Calculations on CsFe2SbP (space group Cmcm) with HISS (remark: doubtful: it includes the strain energy of another functional's geometry) yield an energy of mixing from CsFe2P2 and CsFe2Sb2 in the I4/mmm structure of -101.9 meV/atom.